Relaxed structures from a DFT study of interstitial Ti at the Lomer edge dislocation in Ge (Fd-3m)

They can include metastable forms and reference structures, such as a clean host or a free molecule. Learned potentials proposed many of the starting structures, and made any amorphous part.

The defect in the dipole's cell (Ge560Ti, charge +1, net moment 1 μB), relaxed in r2SCAN:
561
Lattice="19.962 -20.1924 -2.0262 19.9653 20.1924 1.9898 0 0 16.0607" pbc="T T T"
Ge 20.083 -18.023 -0.012
Ge 22.179 -16.58 -0.02
Ge 18.232 -16.503 -0.002
Ge 20.491 -12.265 -0.017
Ge 24.497 -12.267 -0.024
Ge 16.58 -12.22 -0.014
Ge 12.653 -12.101 -0.013
Ge 14.654 -10.775 -0.014
Ge 18.551 -10.799 -0.016
Ge 22.494 -10.816 -0.022
Ge 26.56 -10.843 -0.026
Ge 8.647 -6.781 -0.008
Ge 12.632 -6.78 -0.012
Ge 16.497 -6.618 -0.014
Ge 20.357 -6.501 -0.02
Ge 24.368 -6.469 -0.024
Ge 28.442 -6.343 -0.028
Ge 32.645 -6.275 -0.03
Ge 10.64 -5.477 -0.01
Ge 6.788 -5.269 -0.008
Ge 14.492 -5.269 -0.012
Ge 18.326 -5.059 -0.017
Ge 22.287 -5.035 -0.02
Ge 26.309 -4.954 -0.024
Ge 30.488 -4.859 -0.024
Ge 34.846 -4.934 -0.033
Ti 31.349 -1.806 -0.032
Ge 9.403 -1.313 -0.01
Ge 11.889 -1.314 -0.01
Ge 5.664 -0.82 -0.005
Ge 15.631 -0.819 -0.015
Ge 1.664 -0.742 -0.003
Ge 19.647 -0.745 -0.017
Ge 23.665 -0.695 -0.02
Ge 37.611 -0.701 -0.036
Ge 27.716 -0.581 -0.023
Ge 33.804 -0.389 -0.032
Ge 30.363 -3.262 1.945
Ge 33.242 -1.849 1.895
Ge 19.719 -19.434 1.993
Ge 18.381 -15.106 2.007
Ge 22.346 -15.149 1.99
Ge 20.412 -13.681 1.996
Ge 24.431 -13.73 1.985
Ge 16.512 -13.595 1.99
Ge 10.64 -9.44 1.998
Ge 14.65 -9.436 1.995
Ge 18.544 -9.407 1.993
Ge 22.481 -9.371 1.989
Ge 26.545 -9.347 1.987
Ge 30.6 -9.314 1.976
Ge 8.631 -8.111 1.999
Ge 12.649 -8.11 1.996
Ge 16.573 -7.988 1.994
Ge 20.468 -7.924 1.991
Ge 24.475 -7.922 1.989
Ge 28.55 -7.83 1.991
Ge 10.643 -4.177 1.998
Ge 6.882 -3.91 2
Ge 14.405 -3.91 1.997
Ge 18.134 -3.644 1.991
Ge 22.082 -3.606 1.989
Ge 26.12 -3.51 1.988
Ge 35.084 -3.465 1.96
Ge 8.877 -2.599 1.998
Ge 12.411 -2.601 1.999
Ge 5.216 -2.216 2.003
Ge 16.073 -2.216 1.994
Ge 20 -2.151 1.992
Ge 23.977 -2.109 1.991
Ge 37.246 -2.102 1.978
Ge 28.06 -2.003 1.984
Ge 8.287 1.978 2.002
Ge 13.007 1.978 1.995
Ge 4.131 2.121 2.007
Ge 17.168 2.119 1.992
Ge 21.185 2.16 1.99
Ge 25.13 2.219 1.992
Ge 36.143 2.285 2.03
Ge 28.846 2.562 1.985
Ge 32.381 2.553 1.974
Ge 10.646 3.253 1.998
Ge 6.32 3.507 2.002
Ge 14.975 3.506 1.995
Ge 19.084 3.608 1.992
Ge 23.065 3.646 1.991
Ge 26.837 3.877 1.975
Ge 34.383 3.882 1.969
Ge 30.615 4.141 1.965
Ge 8.618 7.84 1.999
Ge 12.668 7.844 1.997
Ge 16.749 7.931 1.994
Ge 20.763 7.922 1.989
Ge 24.67 7.969 1.984
Ge 28.596 8.089 1.981
Ge 10.64 9.352 1.998
Ge 14.682 9.359 1.995
Ge 18.754 9.375 1.992
Ge 22.698 9.393 1.985
Ge 26.594 9.416 1.983
Ge 30.607 9.417 1.979
Ge 24.746 13.575 1.984
Ge 16.841 13.742 1.993
Ge 20.877 13.695 1.989
Ge 22.915 15.133 1.986
Ge 18.944 15.162 1.989
Ge 20.069 -18.028 4
Ge 22.169 -16.584 3.995
Ge 18.194 -16.538 4.001
Ge 20.491 -12.262 4.003
Ge 24.497 -12.267 3.995
Ge 16.575 -12.223 3.999
Ge 12.65 -12.106 4.003
Ge 14.651 -10.778 4.002
Ge 18.548 -10.802 3.999
Ge 22.495 -10.816 3.998
Ge 26.561 -10.843 3.996
Ge 8.648 -6.782 4.008
Ge 12.633 -6.78 4.004
Ge 16.502 -6.618 4.002
Ge 20.368 -6.498 3.998
Ge 24.394 -6.456 3.996
Ge 28.527 -6.291 3.982
Ge 32.661 -6.265 3.959
Ge 10.64 -5.478 4.006
Ge 6.787 -5.27 4.008
Ge 14.495 -5.27 4.005
Ge 18.333 -5.06 3.999
Ge 22.303 -5.035 3.997
Ge 26.354 -4.956 3.994
Ge 34.84 -4.925 3.969
Ge 30.576 -4.748 3.974
Ge 9.4 -1.312 4.006
Ge 11.888 -1.312 4.007
Ge 5.654 -0.82 4.012
Ge 15.635 -0.819 4.002
Ge 1.637 -0.741 4.015
Ge 19.656 -0.743 4.001
Ge 23.685 -0.691 4
Ge 37.54 -0.682 3.986
Ge 27.779 -0.564 3.992
Ge 33.459 -0.524 3.969
Ge 7.876 0.561 4.009
Ge 13.412 0.561 4.003
Ge 3.784 0.702 4.014
Ge 17.508 0.701 4
Ge 21.54 0.753 3.999
Ge 25.567 0.82 3.998
Ge 35.672 0.841 3.996
Ge 29.36 1.269 3.989
Ge 31.861 1.285 3.989
Ge 10.646 4.789 4.006
Ge 6.445 4.969 4.01
Ge 14.847 4.969 4.003
Ge 18.909 5.042 4
Ge 22.889 5.059 3.997
Ge 26.751 5.244 3.985
Ge 34.464 5.248 3.98
Ge 30.612 5.446 3.979
Ge 8.596 6.323 4.008
Ge 12.693 6.325 4.005
Ge 16.82 6.464 4.002
Ge 20.853 6.497 3.998
Ge 24.739 6.595 3.989
Ge 28.615 6.751 3.984
Ge 32.602 6.758 3.982
Ge 18.76 10.826 4
Ge 22.702 10.786 3.994
Ge 26.595 10.755 3.991
Ge 14.684 10.866 4.001
Ge 24.673 12.205 3.992
Ge 16.761 12.28 4.001
Ge 20.775 12.269 3.996
Ge 12.668 12.387 3.995
Ge 23.119 16.549 3.995
Ge 19.174 16.591 3.998
Ge 21.257 18.045 3.995
Ge 19.703 -19.44 6.003
Ge 22.343 -15.151 6.002
Ge 18.368 -15.123 6.005
Ge 20.402 -13.693 6.003
Ge 24.429 -13.732 6
Ge 16.514 -13.592 6.008
Ge 10.64 -9.442 6.013
Ge 14.65 -9.438 6.01
Ge 18.544 -9.408 6.008
Ge 22.489 -9.364 6.003
Ge 26.562 -9.331 5.996
Ge 30.606 -9.306 5.989
Ge 8.631 -8.113 6.015
Ge 12.649 -8.112 6.012
Ge 16.573 -7.989 6.009
Ge 20.47 -7.926 6.005
Ge 24.485 -7.916 6.002
Ge 28.572 -7.807 5.994
Ge 10.642 -4.176 6.013
Ge 6.874 -3.909 6.015
Ge 14.412 -3.909 6.012
Ge 18.153 -3.642 6.006
Ge 22.128 -3.6 6.003
Ge 26.239 -3.492 6
Ge 34.971 -3.484 5.99
Ge 30.601 -3.207 5.985
Ge 8.872 -2.599 6.013
Ge 12.413 -2.601 6.014
Ge 5.202 -2.218 6.018
Ge 16.083 -2.217 6.009
Ge 20.026 -2.153 6.007
Ge 24.041 -2.11 6.004
Ge 37.171 -2.105 5.987
Ge 28.21 -1.97 6
Ge 33.005 -1.957 5.973
Ge 8.284 1.978 6.017
Ge 13.007 1.978 6.011
Ge 4.123 2.12 6.021
Ge 17.169 2.12 6.008
Ge 21.186 2.161 6.006
Ge 25.137 2.218 6.003
Ge 36.091 2.236 5.998
Ge 28.836 2.575 5.992
Ge 32.384 2.582 5.994
Ge 10.644 3.253 6.014
Ge 6.315 3.506 6.017
Ge 14.974 3.506 6.011
Ge 19.084 3.609 6.008
Ge 23.068 3.642 6.005
Ge 26.834 3.885 5.995
Ge 34.385 3.892 5.991
Ge 30.607 4.152 5.991
Ge 8.621 7.843 6.015
Ge 12.668 7.846 6.011
Ge 16.748 7.933 6.009
Ge 20.763 7.922 6.005
Ge 24.672 7.966 5.999
Ge 28.599 8.082 5.994
Ge 10.642 9.357 6.012
Ge 14.681 9.363 6.009
Ge 18.755 9.376 6.007
Ge 22.7 9.39 6
Ge 26.597 9.411 5.997
Ge 30.606 9.415 5.994
Ge 24.745 13.575 6
Ge 20.876 13.696 6.005
Ge 16.84 13.753 6.003
Ge 22.913 15.132 6.002
Ge 18.942 15.162 6.004
Ge 20.068 -18.028 8.007
Ge 22.168 -16.586 8.006
Ge 18.193 -16.539 8.007
Ge 20.493 -12.262 8.006
Ge 24.501 -12.262 8.004
Ge 16.576 -12.224 8.018
Ge 12.65 -12.106 8.019
Ge 14.651 -10.778 8.017
Ge 18.549 -10.803 8.015
Ge 22.496 -10.816 8.005
Ge 26.567 -10.835 8.003
Ge 8.647 -6.781 8.022
Ge 12.634 -6.78 8.018
Ge 16.506 -6.617 8.016
Ge 20.376 -6.496 8.01
Ge 24.41 -6.449 8.007
Ge 28.549 -6.287 8.003
Ge 32.66 -6.279 8.001
Ge 10.64 -5.478 8.02
Ge 6.785 -5.27 8.022
Ge 14.497 -5.271 8.018
Ge 18.339 -5.061 8.013
Ge 22.314 -5.036 8.009
Ge 26.38 -4.953 8.006
Ge 34.828 -4.945 7.998
Ge 30.604 -4.749 8.002
Ge 9.398 -1.312 8.02
Ge 11.888 -1.312 8.02
Ge 5.648 -0.82 8.025
Ge 15.638 -0.819 8.015
Ge 1.624 -0.742 8.027
Ge 19.664 -0.744 8.013
Ge 23.701 -0.691 8.01
Ge 37.515 -0.686 7.994
Ge 27.806 -0.555 8.007
Ge 33.411 -0.551 7.998
Ge 7.873 0.56 8.023
Ge 13.414 0.56 8.018
Ge 3.776 0.7 8.027
Ge 17.511 0.7 8.014
Ge 21.548 0.751 8.011
Ge 25.581 0.821 8.009
Ge 35.64 0.83 7.996
Ge 29.362 1.292 8.004
Ge 31.857 1.295 8.002
Ge 10.646 4.791 8.021
Ge 6.444 4.97 8.024
Ge 14.847 4.971 8.018
Ge 18.908 5.044 8.015
Ge 22.889 5.059 8.011
Ge 26.748 5.247 8.006
Ge 34.469 5.254 8
Ge 30.606 5.451 8.003
Ge 8.597 6.325 8.023
Ge 12.692 6.327 8.02
Ge 16.818 6.467 8.017
Ge 20.853 6.496 8.013
Ge 24.737 6.596 8.007
Ge 28.612 6.754 8.005
Ge 32.601 6.756 8.001
Ge 18.757 10.83 8.013
Ge 22.703 10.784 8.009
Ge 26.598 10.75 8.006
Ge 14.681 10.876 8.012
Ge 24.675 12.202 8.007
Ge 16.759 12.288 8.013
Ge 20.775 12.269 8.011
Ge 12.666 12.406 8.008
Ge 19.122 16.595 8.013
Ge 23.097 16.55 8.01
Ge 21.225 18.042 8.01
Ge 19.719 -19.434 10.014
Ge 18.382 -15.108 10.002
Ge 22.346 -15.15 10.011
Ge 20.411 -13.683 10.009
Ge 24.431 -13.732 10.009
Ge 16.512 -13.596 10.026
Ge 10.64 -9.44 10.027
Ge 14.651 -9.436 10.023
Ge 18.546 -9.406 10.02
Ge 22.487 -9.368 10.013
Ge 26.561 -9.332 10.011
Ge 30.606 -9.307 10.014
Ge 8.631 -8.112 10.03
Ge 12.649 -8.111 10.026
Ge 16.575 -7.988 10.023
Ge 20.472 -7.924 10.017
Ge 24.483 -7.919 10.01
Ge 28.57 -7.808 10.011
Ge 10.642 -4.176 10.027
Ge 6.874 -3.908 10.029
Ge 14.411 -3.909 10.025
Ge 18.152 -3.642 10.019
Ge 22.128 -3.601 10.015
Ge 26.239 -3.492 10.011
Ge 34.972 -3.484 10.007
Ge 30.601 -3.207 10.019
Ge 8.872 -2.599 10.027
Ge 12.413 -2.601 10.027
Ge 5.202 -2.218 10.032
Ge 16.083 -2.217 10.023
Ge 20.026 -2.153 10.02
Ge 24.041 -2.11 10.016
Ge 37.171 -2.105 10
Ge 28.21 -1.97 10.014
Ge 33.005 -1.957 10.024
Ge 8.284 1.978 10.03
Ge 13.007 1.978 10.024
Ge 4.123 2.119 10.033
Ge 17.169 2.12 10.021
Ge 21.186 2.161 10.017
Ge 25.137 2.218 10.014
Ge 36.09 2.235 9.994
Ge 28.835 2.574 10.016
Ge 32.384 2.582 10.009
Ge 10.645 3.252 10.027
Ge 6.316 3.505 10.03
Ge 14.974 3.506 10.025
Ge 19.084 3.608 10.021
Ge 23.068 3.642 10.017
Ge 26.834 3.885 10.015
Ge 34.385 3.892 10.009
Ge 30.607 4.152 10.015
Ge 8.623 7.848 10.029
Ge 12.668 7.851 10.026
Ge 16.745 7.939 10.024
Ge 20.761 7.924 10.019
Ge 24.672 7.966 10.017
Ge 28.599 8.082 10.015
Ge 10.645 9.365 10.028
Ge 14.677 9.374 10.025
Ge 18.752 9.38 10.022
Ge 22.7 9.39 10.017
Ge 26.596 9.411 10.015
Ge 30.606 9.414 10.011
Ge 24.742 13.576 10.013
Ge 16.838 13.749 10.024
Ge 20.871 13.698 10.019
Ge 22.909 15.131 10.016
Ge 18.933 15.161 10.02
Ge 20.083 -18.023 12.019
Ge 22.179 -16.58 12.02
Ge 18.233 -16.503 12.01
Ge 20.49 -12.266 12.023
Ge 24.497 -12.268 12.017
Ge 16.58 -12.22 12.029
Ge 12.653 -12.101 12.034
Ge 14.654 -10.775 12.032
Ge 18.551 -10.8 12.028
Ge 22.494 -10.818 12.02
Ge 26.56 -10.845 12.013
Ge 8.647 -6.78 12.036
Ge 12.633 -6.779 12.033
Ge 16.502 -6.618 12.03
Ge 20.368 -6.498 12.023
Ge 24.393 -6.458 12.017
Ge 28.526 -6.293 12.024
Ge 32.661 -6.266 12.043
Ge 10.64 -5.477 12.035
Ge 6.786 -5.269 12.036
Ge 14.495 -5.27 12.032
Ge 18.333 -5.06 12.027
Ge 22.303 -5.036 12.023
Ge 26.354 -4.957 12.017
Ge 34.839 -4.924 12.028
Ge 30.575 -4.75 12.029
Ge 9.4 -1.312 12.034
Ge 11.888 -1.312 12.034
Ge 5.654 -0.82 12.039
Ge 15.634 -0.819 12.029
Ge 1.636 -0.741 12.039
Ge 19.656 -0.744 12.026
Ge 23.684 -0.691 12.02
Ge 37.54 -0.682 12.001
Ge 27.778 -0.565 12.022
Ge 33.459 -0.523 12.026
Ge 7.876 0.561 12.037
Ge 13.412 0.561 12.031
Ge 3.784 0.702 12.04
Ge 17.507 0.701 12.028
Ge 21.539 0.752 12.023
Ge 25.566 0.82 12.02
Ge 35.672 0.842 11.995
Ge 29.36 1.268 12.019
Ge 31.86 1.285 12.014
Ge 10.647 4.79 12.034
Ge 6.446 4.97 12.036
Ge 14.847 4.971 12.031
Ge 18.908 5.044 12.027
Ge 22.887 5.06 12.024
Ge 26.751 5.243 12.025
Ge 34.463 5.247 12.02
Ge 30.612 5.446 12.027
Ge 8.598 6.325 12.034
Ge 12.692 6.328 12.033
Ge 16.818 6.467 12.03
Ge 20.852 6.497 12.026
Ge 24.739 6.594 12.026
Ge 28.615 6.75 12.025
Ge 32.602 6.757 12.019
Ge 18.756 10.83 12.031
Ge 22.7 10.787 12.023
Ge 26.595 10.755 12.021
Ge 14.68 10.876 12.039
Ge 24.672 12.205 12.021
Ge 16.758 12.288 12.034
Ge 20.774 12.27 12.025
Ge 12.666 12.406 12.045
Ge 19.122 16.596 12.028
Ge 23.097 16.55 12.024
Ge 21.225 18.042 12.024
Ge 19.757 -19.425 14.034
Ge 18.378 -15.111 14.035
Ge 22.347 -15.15 14.031
Ge 20.41 -13.685 14.033
Ge 24.432 -13.731 14.027
Ge 16.518 -13.589 14.039
Ge 10.64 -9.438 14.043
Ge 14.651 -9.435 14.039
Ge 18.544 -9.407 14.036
Ge 22.481 -9.372 14.028
Ge 26.545 -9.348 14.021
Ge 30.599 -9.314 14.027
Ge 8.631 -8.11 14.044
Ge 12.65 -8.11 14.041
Ge 16.574 -7.987 14.038
Ge 20.468 -7.924 14.032
Ge 24.475 -7.922 14.024
Ge 28.55 -7.83 14.015
Ge 10.643 -4.177 14.043
Ge 6.882 -3.909 14.044
Ge 14.406 -3.91 14.04
Ge 18.134 -3.644 14.034
Ge 22.082 -3.607 14.03
Ge 26.12 -3.512 14.023
Ge 35.082 -3.464 14.037
Ge 8.876 -2.599 14.042
Ge 12.411 -2.601 14.042
Ge 5.216 -2.216 14.047
Ge 16.073 -2.216 14.037
Ge 20.001 -2.152 14.034
Ge 23.978 -2.11 14.029
Ge 37.246 -2.101 14.009
Ge 28.061 -2.004 14.032
Ge 8.288 1.978 14.044
Ge 13.007 1.978 14.039
Ge 4.131 2.121 14.047
Ge 17.168 2.119 14.035
Ge 21.184 2.16 14.032
Ge 25.129 2.219 14.025
Ge 36.145 2.285 13.963
Ge 28.846 2.561 14.023
Ge 32.381 2.552 14.03
Ge 10.646 3.253 14.041
Ge 6.32 3.507 14.044
Ge 14.974 3.507 14.039
Ge 19.083 3.609 14.035
Ge 23.064 3.646 14.031
Ge 26.837 3.877 14.035
Ge 34.383 3.881 14.031
Ge 30.615 4.14 14.04
Ge 8.62 7.842 14.043
Ge 12.668 7.846 14.042
Ge 16.748 7.933 14.039
Ge 20.762 7.922 14.034
Ge 24.669 7.969 14.03
Ge 28.596 8.09 14.027
Ge 10.642 9.356 14.044
Ge 14.68 9.363 14.041
Ge 18.754 9.375 14.037
Ge 22.698 9.392 14.031
Ge 26.594 9.415 14.029
Ge 30.607 9.417 14.026
Ge 24.744 13.576 14.028
Ge 20.875 13.697 14.033
Ge 16.839 13.754 14.044
Ge 22.912 15.133 14.031
Ge 18.941 15.163 14.035
Ge 30.36 -3.268 14.061
Ge 33.239 -1.848 14.099
Ge 13.411 0.562 16.047
Ge 17.504 0.702 16.044
Ge 21.53 0.754 16.041
Ge 25.533 0.834 16.039
Ge 35.899 0.984 16.026
Ge 29.33 1.239 16.035
Ge 31.885 1.207 16.032
Ge 14.847 4.969 16.048
Ge 18.909 5.041 16.044
Ge 22.888 5.058 16.041
Ge 26.749 5.248 16.035
Ge 34.474 5.253 16.03
Ge 30.608 5.46 16.033
Ge 12.692 6.325 16.049
Ge 16.82 6.464 16.046
Ge 20.853 6.496 16.043
Ge 24.736 6.597 16.037
Ge 28.611 6.759 16.034
Ge 32.606 6.759 16.031
Ge 18.76 10.826 16.044
Ge 22.701 10.787 16.038
Ge 26.595 10.756 16.036
Ge 24.673 12.206 16.036
Ge 16.761 12.28 16.046
Ge 20.775 12.27 16.04
Ge 23.118 16.549 16.039
Ge 19.173 16.591 16.043
Ge 21.256 18.045 16.039
Ge 7.882 0.562 16.054
Ge 3.8 0.705 16.057
Ge 10.646 4.789 16.05
Ge 6.445 4.968 16.053
Ge 8.597 6.323 16.051
Ge 14.684 10.866 16.05
Ge 12.668 12.387 16.059
